| crystal | system | method | remark | result |
|---|---|---|---|---|
| amorphous indium gallium zinc oxide with an atomic ratio of In:Ga:Zn = 1:1:2 | Zn atom (neighbours O at 2.01, 2.03 and 2.07 Å; H at 1.65 Å; nearest metal Zn at 2.63 Å; 1.65 Å from the defect) at an O vacancy holding one H (charge -1; as H on metal; the missing O was bonded to 1 In and 2 Zn; nearest metals Zn at 1.9 Å, Zn at 2.3 Å, Zn at 2.9 Å, In at 2.9 Å and Zn at 3.3 Å) | HSE06 on r2SCAN geometries | such values missed their lab check; a learned potential made the glass; it may ionize in a larger cell; metals trap two of the electrons, and in HSE06 such forms are almost never as stable as charge +1; includes a lasting rearrangement of the glass | quadrupole coupling C_Q of ⁶⁷Zn 37.8 MHz; field-gradient asymmetry η 0.49 |
| amorphous oxide of Ga and Zn in the atomic ratio 1:5 | Zn atom (bonded to 4 O at 1.92 to 2.04 Å), undefected host, quenched structure no. 1 | HSE06 on r2SCAN geometries | such values missed their lab check; a learned potential made the glass | quadrupole coupling C_Q of ⁶⁷Zn 18.6 MHz |
| amorphous In-Zn oxide (In:Zn = 1:2) | Zn atom (bonded to 4 O; 2.54 Å from the defect) at an O vacancy (charge 0; the missing O was bonded to 1 In and 3 Zn; nearest metals In at 1.9 Å, Zn at 2.0 Å, Zn at 2.5 Å, Zn at 2.6 Å and Zn at 3.3 Å) | LAK on r2SCAN geometries | such values missed their lab check; a learned potential made the glass; the structure isn't a minimum in HSE06; includes a lasting rearrangement of the glass | quadrupole coupling C_Q of ⁶⁷Zn 35.3 MHz |
| amorphous indium gallium zinc oxide with an atomic ratio of In:Ga:Zn = 2:1:2 | Zn atom (bonded to 4 O at 1.92 to 2.06 Å), undefected host, quenched structure no. 4 | r2SCAN | such values missed their lab check; a learned potential made the glass; the sign means little, as η is near 1 | quadrupole coupling C_Q of ⁶⁷Zn 11.9 MHz; field-gradient asymmetry η 0.99 |